DFT results

compound	space group	system	functional	E_f [eV]
orthorhombic InAl₃AsPSb₂	Pmm2, #25	neutral point defect Al_In, 32-atom cell, from the pure elements	PET-MAD-S 1.6 (machine-learned potential)	-0.35